Relaxed structures from a DFT study of these cases:
- a Si vacancy with added H near the interface of SiO2 on the polar faces of 4H-SiC
- a Si vacancy near the interface of SiO2 on the polar faces of 4H-SiC

They can include metastable forms and reference structures, such as a clean host or a free molecule. Learned potentials proposed many of the starting structures, and made any amorphous part.

A periodic cell (C91H9O63Si119, charge -1, net moment 2 μB), relaxed in r2SCAN:
282
Lattice="11.0972 0 0 -0.4268 11.089 0 -0.8096 0.6209 25.9901" pbc="T T T"
C 4.058 4.632 0.502
C 4.929 1.63 0.641
C 3.17 7.622 0.629
C 7.957 1.038 0.731
C 0.968 5.297 0.723
C 6.155 6.859 0.698
C 8.272 9.024 0.696
C 10.847 0.108 0.758
C 1.882 2.378 0.752
C 10.01 3.048 0.779
C 7.029 3.886 0.773
C 9.18 6.063 0.81
C 0.18 8.285 0.797
C 5.3 9.812 0.777
C 2.314 10.556 0.752
Si 3.622 2.894 1.231
Si 2.75 5.849 1.17
Si 6.592 2.171 1.345
Si 5.735 5.126 1.293
Si 4.875 8.082 1.333
Si 1.892 8.814 1.341
Si 7.03 10.317 1.267
Si 1.456 0.657 1.375
Si 0.602 3.575 1.38
Si 8.733 4.313 1.388
Si -0.229 6.581 1.432
Si 7.851 7.318 1.35
Si 9.979 9.495 1.374
Si 4.03 11.039 1.358
Si 9.629 1.361 1.491
C 2.745 5.838 3.121
C 6.589 2.146 3.23
C 3.615 2.893 3.156
C 5.723 5.107 3.19
C 7.871 7.315 3.229
C 4.874 8.068 3.213
C 1.899 8.801 3.227
C 7.029 10.307 3.186
C 4.029 11.031 3.235
C 1.463 0.664 3.253
C 9.597 1.383 3.324
C 0.614 3.604 3.256
C 8.73 4.351 3.258
C -0.227 6.567 3.283
C 9.994 9.516 3.253
Si 5.304 3.382 3.841
Si 2.335 4.12 3.82
Si 4.443 6.336 3.824
Si 6.587 8.566 3.837
Si 6.165 0.424 3.86
Si 3.179 1.174 3.855
Si 0.205 1.891 3.919
Si 8.293 2.627 3.889
Si 10.44 4.839 3.891
Si 7.433 5.59 3.855
Si 1.491 7.067 3.851
Si 9.577 7.8 3.888
Si 3.601 9.302 3.865
Si 0.613 10.022 3.879
Si 8.721 10.746 3.897
C 6.163 0.412 5.749
C 5.305 3.376 5.738
C 2.336 4.12 5.728
C 7.436 5.591 5.742
C 4.447 6.338 5.723
C 1.486 7.069 5.743
C 6.584 8.56 5.732
C 3.176 1.168 5.755
C 0.194 1.893 5.79
C 8.29 2.626 5.765
C 10.436 4.844 5.766
C 9.578 7.802 5.767
C 3.6 9.299 5.755
C 0.613 10.025 5.77
C 8.717 10.75 5.774
Si 1.474 0.664 6.407
Si 9.572 1.39 6.39
Si 6.578 2.133 6.38
Si 3.605 2.888 6.389
Si 0.633 3.624 6.385
Si 8.721 4.355 6.376
Si 5.722 5.106 6.365
Si 2.755 5.838 6.384
Si -0.223 6.574 6.376
Si 7.858 7.323 6.369
Si 4.877 8.062 6.375
Si 1.899 8.794 6.392
Si 10.002 9.527 6.405
Si 7.008 10.272 6.4
Si 4.029 11.021 6.393
C 8.723 4.352 8.247
C 5.718 5.108 8.242
C -0.22 6.578 8.247
C 7.854 7.328 8.238
C 1.469 0.667 8.293
C 9.57 1.387 8.256
C 6.572 2.124 8.257
C 3.605 2.882 8.284
C 0.636 3.624 8.259
C 2.75 5.836 8.274
C 4.877 8.06 8.262
C 1.895 8.795 8.275
C 10.001 9.531 8.284
C 7.006 10.276 8.285
C 4.024 11.019 8.283
Si 6.984 3.855 8.845
Si 9.154 6.109 8.837
Si 7.866 0.916 8.921
Si 4.874 1.649 8.946
Si 1.901 2.397 8.933
Si 10.031 3.101 8.86
Si 4.025 4.607 8.925
Si 1.045 5.343 8.921
Si 6.155 6.829 8.9
Si 3.175 7.562 8.921
Si 0.188 8.297 8.913
Si 8.285 9.041 8.918
Si 5.298 9.781 8.929
Si 2.322 10.519 8.924
Si -0.674 11.261 8.919
C 10.044 3.086 10.718
C 6.975 3.846 10.692
C 9.152 6.112 10.678
C 7.869 0.923 10.818
C 1.898 2.404 10.836
C 4.029 4.608 10.827
C 1.043 5.338 10.827
C 6.153 6.828 10.786
C 3.175 7.565 10.805
C 0.179 8.291 10.799
C 8.28 9.039 10.808
C 5.295 9.784 10.818
C 2.316 10.521 10.808
C -0.68 11.266 10.808
C 4.87 1.649 10.868
Si 8.724 4.35 11.116
Si 1.461 0.668 11.423
Si 5.764 5.096 11.401
Si -0.271 6.555 11.417
Si 7.858 7.298 11.422
Si 1.888 8.791 11.432
Si 9.995 9.534 11.418
Si 9.572 1.416 11.471
Si 6.598 2.16 11.462
Si 3.593 2.9 11.509
Si 0.596 3.618 11.47
Si 2.759 5.849 11.468
Si 4.893 8.064 11.492
Si 6.998 10.267 11.461
Si 4.015 10.994 11.488
C 8.742 4.301 12.838
C 1.463 0.672 13.279
C 5.81 5.077 13.277
C -0.283 6.525 13.318
C 8.007 7.136 13.26
C 4.805 8.04 13.331
C 1.858 8.8 13.306
C 10 9.55 13.285
C 7.027 10.44 13.287
C 6.601 2.185 13.392
C 0.561 3.618 13.425
C 2.783 5.851 13.37
C 4 10.986 13.405
C 9.581 1.434 13.452
C 3.572 2.918 13.469
Si 7.63 5.407 13.817
Si 8.348 2.853 13.897
Si 10.188 4.783 13.865
Si 4.582 6.339 13.921
Si 1.426 7.069 13.907
Si 9.582 7.813 13.881
Si 0.602 10.037 13.9
Si 6.142 0.427 13.975
Si 3.152 1.143 13.969
Si 0.214 1.869 14.006
Si 5.335 3.42 13.967
Si 2.244 4.198 14.049
Si 3.571 9.205 14.021
Si 8.703 10.746 13.955
C 8.712 4.378 15.161
H 6.615 8.409 15.259
H 1.267 7.141 15.356
O 9.574 7.948 15.512
O 6.036 0.459 15.597
O 2.95 1.029 15.605
O 5.5 3.629 15.603
O 4.803 6.179 15.562
O 0.658 10.212 15.551
O 8.705 10.485 15.588
O 0.421 1.658 15.673
O 2.002 4.479 15.676
O 3.334 8.954 15.655
O 7.038 8.446 16.13
Si 1.527 0.544 16.232
H 8.691 4.423 16.247
Si 8.563 8.996 16.238
Si 5.193 4.927 16.52
Si 6.213 0.797 17.146
H 10.392 1.747 17.082
Si 2.415 5.143 17.102
O 2.468 6.758 17.114
Si 3.105 8.258 17.11
O 7.441 1.836 17.32
O 3.894 4.58 17.427
O 4.88 1.519 17.747
O 6.289 5.271 17.658
O 4.564 8.208 17.798
O 8.975 9.006 17.791
O 1.224 11.505 17.837
O 6.078 10.485 17.91
O 10.011 1.545 17.95
O 2.102 9.105 18.071
O 1.512 4.595 18.335
Si 8.608 2.177 18.384
O 8.742 3.795 18.542
Si 5.626 9.097 18.616
O 8.987 6.503 18.723
Si 1.497 10.325 18.943
Si 8.468 8.026 18.967
O 6.857 8.137 19.032
Si 4.561 2.242 19.161
O 2.993 2.609 19.314
Si 5.887 5.064 19.251
O 5.475 3.518 19.464
Si 8.71 5.103 19.497
Si 1.885 3.72 19.659
H 4.849 5.982 19.709
O 0.097 10.025 19.688
O 8.167 1.47 19.779
O 4.9 9.551 19.987
O 7.231 5.263 20.138
O 0.524 3.021 20.202
O 2.539 10.67 20.159
O 4.994 1.169 20.285
O 9.088 8.573 20.349
O 9.795 4.891 20.673
Si 4.093 10.763 20.654
Si -0.979 9.708 20.848
O 2.433 4.672 20.886
Si 8.677 1.18 21.276
Si -0.518 3.621 21.302
O 9.267 11.004 21.319
O 9.527 2.489 21.738
O 1.05 6.718 21.763
O -0.204 9.063 22.123
O 7.361 0.943 22.215
Si 1.65 5.265 22.18
O 4.532 10.675 22.218
O 0.412 4.234 22.507
Si 0.196 7.653 22.773
Si 5.629 11.53 23.062
O 9.963 6.81 23.207
O 2.533 5.526 23.512
O 5.224 1.575 23.831
O 8.832 4.462 24.095
O 1.141 7.904 24.071
O 4.098 3.7 24.22
O 9.765 2.033 24.318
O 5.082 5.987 24.312
O 3.935 8.179 24.27
O 6.674 8.247 24.277
O 2.383 10.109 24.331
O 8.709 10.374 24.331
O 6.162 10.657 24.303
O -0.002 11.241 24.33
O 2.623 1.577 24.361
Si 9.588 5.88 24.469
Si 3.677 5.178 24.609
Si 4.074 2.203 24.748
Si 5.32 7.511 24.822
Si 2.442 8.557 24.774
Si 7.314 9.671 24.834
Si 1.498 11.315 24.901
Si 9.631 11.626 24.885
Si 8.796 3.123 25.043
O 7.443 2.142 25.321
O -0.098 5.66 25.283
O 8.543 6.762 25.351
H 0.99 3.011 25.647
H 6.251 4.494 25.668
H -0.65 8.859 25.692
H 4.458 10.442 25.674

A periodic cell (C91H9O63Si119, charge -1, net moment 2 μB), relaxed in r2SCAN:
282
Lattice="11.0972 0 0 -0.4268 11.089 0 -0.8096 0.6209 25.9901" pbc="T T T"
C 4.061 4.62 0.495
C 4.934 1.614 0.62
C 3.171 7.619 0.634
C 7.951 1.036 0.725
C 1.877 2.372 0.747
C 0.965 5.292 0.719
C 6.152 6.854 0.699
C 8.267 9.022 0.692
C 2.31 10.551 0.747
C 10.843 0.103 0.757
C 10.002 3.044 0.774
C 7.025 3.881 0.775
C 9.176 6.059 0.808
C 0.175 8.28 0.796
C 5.299 9.804 0.772
Si 3.623 2.881 1.214
Si 2.749 5.842 1.16
Si 6.586 2.165 1.341
Si 5.731 5.121 1.292
Si 7.847 7.315 1.346
Si 4.874 8.076 1.333
Si 1.888 8.81 1.337
Si 7.025 10.314 1.261
Si 4.027 11.032 1.349
Si 1.451 0.651 1.37
Si 0.596 3.569 1.373
Si 8.728 4.31 1.386
Si -0.233 6.576 1.428
Si 9.974 9.491 1.37
Si 9.624 1.357 1.484
C 3.607 2.886 3.147
C 2.737 5.832 3.116
C 6.579 2.142 3.227
C 5.714 5.103 3.19
C 7.863 7.311 3.228
C 4.866 8.064 3.214
C 1.89 8.797 3.225
C 7.02 10.304 3.183
C 4.021 11.026 3.23
C 1.454 0.659 3.251
C 9.586 1.379 3.32
C 0.604 3.599 3.252
C 8.722 4.348 3.257
C -0.235 6.562 3.281
C 9.985 9.512 3.251
Si 3.169 1.168 3.849
Si 5.293 3.376 3.836
Si 2.326 4.114 3.812
Si 4.433 6.332 3.82
Si 1.482 7.062 3.846
Si 6.578 8.563 3.834
Si 6.155 0.419 3.855
Si 0.194 1.886 3.914
Si 8.282 2.623 3.885
Si 10.431 4.835 3.888
Si 7.423 5.586 3.852
Si 9.567 7.795 3.885
Si 3.591 9.298 3.86
Si 0.602 10.018 3.876
Si 8.711 10.742 3.893
C 6.148 0.407 5.746
C 5.29 3.371 5.735
C 2.321 4.115 5.724
C 7.421 5.587 5.741
C 4.431 6.334 5.721
C 1.471 7.065 5.741
C 6.569 8.557 5.731
C 3.161 1.164 5.752
C 0.179 1.889 5.788
C 8.276 2.622 5.764
C 10.422 4.841 5.766
C 9.564 7.799 5.766
C 3.584 9.296 5.753
C 0.597 10.022 5.769
C 8.703 10.747 5.773
Si 1.458 0.661 6.405
Si 9.558 1.387 6.387
Si 6.562 2.129 6.375
Si 3.589 2.884 6.385
Si 0.618 3.621 6.383
Si 8.706 4.352 6.374
Si 5.706 5.102 6.359
Si 2.738 5.833 6.38
Si -0.238 6.571 6.375
Si 7.843 7.319 6.365
Si 4.861 8.059 6.369
Si 1.882 8.791 6.389
Si 9.987 9.524 6.403
Si 6.993 10.269 6.396
Si 4.013 11.018 6.388
C 8.705 4.349 8.246
C 5.697 5.104 8.237
C -0.241 6.576 8.25
C 7.835 7.325 8.236
C 1.448 0.664 8.295
C 9.552 1.384 8.256
C 6.553 2.121 8.253
C 3.583 2.879 8.282
C 0.616 3.623 8.262
C 2.727 5.832 8.273
C 4.855 8.057 8.258
C 1.872 8.793 8.275
C 9.98 9.528 8.286
C 6.987 10.273 8.282
C 4.004 11.016 8.28
Si 6.964 3.853 8.838
Si 9.132 6.107 8.839
Si 7.846 0.913 8.917
Si 4.854 1.646 8.94
Si 1.88 2.395 8.933
Si 10.011 3.098 8.861
Si 4.002 4.604 8.921
Si 1.021 5.342 8.924
Si 6.135 6.825 8.89
Si 3.151 7.558 8.912
Si 0.164 8.295 8.914
Si 8.264 9.037 8.917
Si 5.279 9.779 8.921
Si 2.302 10.516 8.921
Si -0.696 11.257 8.922
C 10.02 3.083 10.722
C 6.951 3.847 10.683
C 9.121 6.114 10.681
C 7.846 0.922 10.814
C 1.872 2.402 10.838
C 3.999 4.606 10.825
C 1.011 5.34 10.839
C 6.125 6.824 10.772
C 3.142 7.561 10.799
C 0.149 8.292 10.808
C 8.255 9.037 10.809
C 5.272 9.781 10.812
C 2.292 10.519 10.808
C -0.706 11.262 10.818
C 4.847 1.647 10.864
Si 8.698 4.35 11.114
Si 1.437 0.666 11.424
Si 5.736 5.093 11.391
Si -0.308 6.557 11.424
Si 7.82 7.299 11.437
Si 1.86 8.791 11.43
Si 9.963 9.532 11.425
Si 9.545 1.414 11.478
Si 6.575 2.162 11.451
Si 3.568 2.897 11.507
Si 0.569 3.615 11.477
Si 2.729 5.847 11.471
Si 4.863 8.056 11.455
Si 6.975 10.267 11.455
Si 3.994 10.992 11.484
C 8.711 4.308 12.836
C 1.435 0.668 13.281
C 5.781 5.072 13.261
C 7.898 7.182 13.272
C 4.718 8.014 13.292
C 1.829 8.8 13.306
C 9.959 9.543 13.319
C 6.998 10.451 13.279
C 6.578 2.191 13.369
C 0.534 3.62 13.436
C 2.749 5.853 13.381
C -0.329 6.541 13.353
C 3.981 10.985 13.401
C 9.553 1.433 13.472
C 3.546 2.914 13.467
Si 7.595 5.431 13.798
Si 9.474 7.81 13.814
Si 8.315 2.863 13.898
Si 10.151 4.779 13.871
Si 4.561 6.319 13.927
Si 1.394 7.076 13.915
Si 0.575 10.038 13.905
Si 6.119 0.445 13.974
Si 3.131 1.139 13.966
Si 0.192 1.865 14.018
Si 5.314 3.418 13.957
Si 3.539 9.217 14.029
Si 8.655 10.746 13.972
Si 2.222 4.192 14.06
C 8.671 4.395 15.159
H 1.216 7.167 15.372
O 6.03 0.554 15.584
O 2.939 1 15.597
O 5.497 3.628 15.585
O 4.806 6.168 15.554
O 9.31 7.909 15.575
O 3.31 8.954 15.643
O 0.618 10.195 15.557
O 8.615 10.47 15.608
O 0.421 1.644 15.679
O 2.005 4.466 15.687
H 10.089 7.702 16.117
Si 1.524 0.523 16.244
H 8.643 4.43 16.245
Si 5.215 4.923 16.517
Si 8.316 9.129 16.453
O 6.836 8.655 16.663
Si 6.263 0.92 17.129
H 10.417 1.717 17.067
Si 2.442 5.133 17.111
O 2.48 6.747 17.086
Si 3.16 8.238 17.111
O 7.478 1.987 17.279
O 3.923 4.581 17.432
O 6.334 5.256 17.633
O 4.921 1.631 17.721
O 4.628 8.166 17.724
O 9.181 9 17.819
O 1.258 11.482 17.838
O 10.017 1.486 17.919
O 6.226 10.666 17.9
O 2.122 9.072 18.046
O 1.546 4.58 18.345
Si 5.904 9.063 18.257
Si 8.658 2.209 18.362
O 8.889 3.817 18.509
O 9.138 6.504 18.698
Si 1.596 10.311 18.945
Si 8.613 8.021 19.011
O 7.022 8.168 19.108
Si 4.628 2.27 19.182
Si 5.961 5.095 19.242
O 3.052 2.612 19.352
O 5.509 3.568 19.51
Si 8.819 5.111 19.476
Si 1.934 3.715 19.674
H 4.955 6.051 19.694
O 5.074 9.557 19.69
O 8.21 1.526 19.764
O 0.22 10.053 19.752
O 7.333 5.278 20.086
O 2.7 10.642 20.086
O 5.109 1.161 20.241
O 0.578 3.004 20.213
O 9.278 8.514 20.386
Si 4.301 10.684 20.476
O 9.864 4.887 20.684
O 2.459 4.693 20.888
Si -0.877 9.722 20.882
Si 8.717 1.184 21.253
Si -0.465 3.606 21.31
O 9.297 10.995 21.278
O 9.584 2.474 21.742
O 1.067 6.724 21.785
O 4.708 10.555 22.064
O 7.417 0.955 22.21
Si 1.675 5.27 22.186
O -0.138 9.104 22.193
O 0.453 4.223 22.521
Si 0.216 7.659 22.797
Si 5.661 11.484 22.987
O 9.971 6.822 23.213
O 2.563 5.508 23.518
O 5.167 1.491 23.732
O 8.826 4.463 24.089
O 1.153 7.874 24.107
O 4.161 3.683 24.219
O 9.743 2.027 24.322
O 5.1 5.984 24.315
O 3.942 8.179 24.276
O 6.678 8.244 24.281
O 2.379 10.106 24.327
O 8.718 10.362 24.333
O 6.176 10.663 24.28
O -0.005 11.252 24.327
O 2.613 1.585 24.361
Si 9.586 5.88 24.463
Si 3.707 5.155 24.606
Si 4.092 2.171 24.708
Si 5.325 7.509 24.822
Si 2.45 8.556 24.78
Si 7.314 9.672 24.826
Si 1.496 11.316 24.893
Si 9.626 11.623 24.883
Si 8.777 3.125 25.036
O 7.409 2.158 25.313
O -0.104 5.646 25.282
O 8.542 6.759 25.35
H 0.981 3.002 25.642
H 6.246 4.491 25.672
H -0.655 8.855 25.691
H 4.461 10.435 25.668

A periodic cell (C91H9O63Si119, charge -1, net moment 2 μB), relaxed in r2SCAN:
282
Lattice="11.0972 0 0 -0.4268 11.089 0 -0.8096 0.6209 25.9901" pbc="T T T"
C 4.065 4.623 0.495
C 4.941 1.617 0.62
C 3.175 7.624 0.637
C 7.955 1.041 0.728
C 1.881 2.377 0.747
C 0.968 5.296 0.72
C 6.156 6.858 0.7
C 8.27 9.028 0.692
C 2.314 10.556 0.747
C 10.847 0.109 0.758
C 10.005 3.05 0.776
C 7.028 3.887 0.777
C 9.178 6.064 0.811
C 0.179 8.286 0.796
C 5.303 9.809 0.771
Si 3.627 2.885 1.214
Si 2.753 5.846 1.161
Si 6.59 2.17 1.344
Si 5.734 5.125 1.294
Si 7.849 7.321 1.348
Si 4.877 8.081 1.335
Si 1.892 8.816 1.339
Si 7.028 10.319 1.263
Si 1.455 0.657 1.372
Si 0.599 3.574 1.375
Si 8.731 4.315 1.389
Si -0.23 6.582 1.43
Si 9.977 9.497 1.371
Si 4.032 11.036 1.35
Si 9.627 1.363 1.486
C 3.611 2.891 3.148
C 2.74 5.838 3.117
C 6.582 2.148 3.23
C 5.717 5.109 3.192
C 7.865 7.318 3.23
C 4.869 8.07 3.215
C 1.893 8.803 3.226
C 7.023 10.31 3.184
C 4.024 11.032 3.231
C 1.457 0.665 3.252
C 9.589 1.385 3.321
C 0.607 3.605 3.253
C 8.724 4.354 3.26
C -0.233 6.569 3.282
C 9.988 9.519 3.252
Si 5.296 3.383 3.838
Si 2.329 4.12 3.813
Si 4.435 6.338 3.821
Si 1.485 7.069 3.847
Si 6.58 8.57 3.837
Si 6.158 0.426 3.858
Si 3.173 1.175 3.851
Si 0.197 1.893 3.917
Si 8.285 2.629 3.888
Si 10.434 4.841 3.89
Si 7.426 5.593 3.854
Si 9.57 7.803 3.887
Si 3.594 9.305 3.862
Si 0.605 10.024 3.878
Si 8.713 10.749 3.895
C 6.15 0.415 5.749
C 5.293 3.378 5.737
C 2.324 4.122 5.726
C 7.424 5.595 5.743
C 4.433 6.342 5.723
C 1.474 7.073 5.742
C 6.572 8.565 5.733
C 3.164 1.171 5.754
C 0.181 1.897 5.791
C 8.279 2.629 5.766
C 10.425 4.849 5.767
C 9.567 7.807 5.768
C 3.586 9.304 5.755
C 0.6 10.03 5.771
C 8.705 10.754 5.775
Si 1.46 0.668 6.408
Si 9.56 1.394 6.391
Si 6.565 2.136 6.379
Si 3.592 2.891 6.387
Si 0.62 3.629 6.386
Si 8.709 4.359 6.375
Si 5.708 5.109 6.36
Si 2.741 5.842 6.382
Si -0.235 6.579 6.377
Si 7.845 7.328 6.368
Si 4.863 8.068 6.372
Si 1.884 8.799 6.391
Si 9.989 9.532 6.406
Si 6.996 10.277 6.399
Si 4.016 11.025 6.392
C 8.707 4.357 8.247
C 5.699 5.112 8.237
C 7.837 7.335 8.239
C 1.45 0.672 8.297
C 9.554 1.392 8.26
C 6.556 2.129 8.257
C 3.586 2.888 8.283
C 0.618 3.632 8.264
C 2.729 5.842 8.275
C -0.238 6.587 8.25
C 4.856 8.069 8.26
C 1.873 8.802 8.278
C 9.982 9.538 8.289
C 6.99 10.283 8.285
C 4.007 11.024 8.283
Si 6.966 3.861 8.841
Si 9.137 6.115 8.835
Si 7.848 0.92 8.928
Si 4.856 1.655 8.943
Si 1.882 2.404 8.934
Si 10.013 3.106 8.863
Si 4.004 4.613 8.921
Si 1.022 5.353 8.927
Si 6.134 6.834 8.888
Si 3.152 7.569 8.915
Si 0.165 8.305 8.92
Si 8.266 9.051 8.922
Si 5.285 9.79 8.929
Si 2.304 10.525 8.924
Si -0.694 11.266 8.926
C 10.022 3.092 10.725
C 6.954 3.855 10.686
C 9.13 6.119 10.676
C 7.847 0.923 10.825
C 1.873 2.413 10.838
C 4.001 4.616 10.825
C 1.011 5.353 10.841
C 6.122 6.833 10.769
C 3.142 7.573 10.801
C 0.149 8.303 10.815
C 8.256 9.048 10.814
C 5.279 9.793 10.82
C 2.294 10.529 10.81
C -0.704 11.271 10.823
C 4.848 1.656 10.864
Si 8.7 4.357 11.114
Si 1.439 0.677 11.426
Si 5.737 5.102 11.391
Si -0.307 6.571 11.439
Si 7.826 7.303 11.397
Si 1.859 8.803 11.436
Si 9.961 9.541 11.437
Si 9.546 1.422 11.476
Si 6.578 2.167 11.455
Si 3.57 2.906 11.505
Si 0.572 3.629 11.476
Si 2.73 5.858 11.472
Si 4.863 8.07 11.454
Si 6.979 10.269 11.506
Si 3.997 11.001 11.485
C 8.72 4.311 12.837
C 7.958 7.127 13.219
C 1.442 0.682 13.284
C 5.778 5.079 13.264
C 4.711 8.024 13.291
C 1.823 8.814 13.311
C 9.955 9.564 13.332
C 6.993 10.381 13.336
C 6.58 2.194 13.371
C 0.537 3.638 13.434
C 2.749 5.866 13.377
C -0.339 6.559 13.36
C 3.988 10.992 13.397
C 9.563 1.448 13.494
C 3.546 2.924 13.462
Si 7.591 5.41 13.805
Si 8.313 2.869 13.896
Si 10.154 4.8 13.877
Si 4.554 6.325 13.928
Si 1.387 7.088 13.928
Si 9.474 7.836 13.904
Si 0.572 10.052 13.912
Si 8.641 10.765 13.928
Si 6.142 0.428 13.967
Si 3.142 1.147 13.96
Si 0.21 1.889 14.015
Si 5.312 3.417 13.953
Si 3.535 9.23 14.027
Si 2.226 4.207 14.057
C 8.667 4.393 15.16
H 1.244 7.167 15.379
O 9.237 7.971 15.517
O 6.029 0.575 15.581
O 2.964 1.004 15.595
O 5.474 3.624 15.582
O 4.801 6.171 15.554
O 3.318 8.965 15.643
O 0.613 10.232 15.562
O 0.462 1.688 15.684
O 2.007 4.477 15.684
O 8.654 10.536 15.716
Si 1.551 0.542 16.244
H 8.633 4.444 16.244
H 8.875 11.286 16.371
Si 5.199 4.919 16.513
Si 8.384 8.964 16.456
O 6.854 8.674 16.694
H 10.406 1.805 16.954
Si 6.147 0.91 17.14
Si 2.43 5.145 17.111
O 2.484 6.755 17.103
Si 3.168 8.245 17.108
O 7.258 2.078 17.383
O 3.91 4.586 17.434
O 9.708 1.346 17.461
O 6.331 5.235 17.621
O 4.766 1.545 17.717
O 4.637 8.168 17.719
O 1.231 11.501 17.845
O 9.178 8.997 17.867
O 6.197 10.68 17.899
O 2.134 9.095 18.032
Si 5.924 9.058 18.25
Si 8.573 2.187 18.296
O 1.531 4.571 18.336
O 8.998 3.743 18.485
O 9.111 6.467 18.709
Si 1.591 10.313 18.94
Si 8.618 7.994 19.032
O 7.025 8.157 19.13
Si 4.564 2.228 19.175
Si 5.954 5.042 19.224
O 2.999 2.578 19.37
O 5.454 3.528 19.459
Si 8.836 5.056 19.452
O 8.318 1.441 19.703
Si 1.903 3.704 19.668
H 4.992 6.023 19.712
O 5.08 9.546 19.691
O 0.213 10.051 19.746
O 7.343 5.135 20.053
O 2.694 10.635 20.087
O 5.103 1.146 20.235
O 0.542 2.982 20.189
O 9.3 8.467 20.41
Si 4.297 10.666 20.473
O 9.86 4.864 20.682
O 2.436 4.67 20.884
Si -0.864 9.689 20.888
Si 8.732 1.143 21.236
Si -0.479 3.581 21.31
O 9.307 10.956 21.298
O 9.565 2.448 21.733
O 1.063 6.697 21.792
O 4.695 10.544 22.064
O 7.405 0.933 22.156
Si 1.665 5.242 22.19
O -0.104 9.091 22.195
O 0.446 4.188 22.518
Si 0.227 7.644 22.804
Si 5.66 11.477 22.97
O 9.973 6.822 23.217
O 2.559 5.475 23.518
O 5.175 1.491 23.718
O 8.825 4.466 24.089
O 1.167 7.856 24.111
O 4.187 3.684 24.225
O 9.739 2.032 24.321
O 5.097 5.991 24.311
O 3.947 8.189 24.278
O 6.681 8.249 24.282
O 2.372 10.105 24.325
O 8.727 10.364 24.335
O 6.191 10.671 24.265
O 0 11.268 24.325
O 2.626 1.587 24.359
Si 9.585 5.882 24.467
Si 3.712 5.152 24.607
Si 4.107 2.17 24.705
Si 5.328 7.514 24.823
Si 2.454 8.558 24.784
Si 7.319 9.677 24.824
Si 1.5 11.323 24.893
Si 9.63 11.63 24.885
Si 8.776 3.129 25.038
O 7.408 2.164 25.316
O -0.105 5.646 25.284
O 8.541 6.762 25.353
H 0.984 3.007 25.643
H 6.25 4.496 25.674
H -0.652 8.861 25.691
H 4.466 10.439 25.668
